{"formula": "Ni1 Si2 Ti1", "sg": "No. 129", "xc": "r²SCAN+rVV10", "calculated band gap [eV]": 0.00}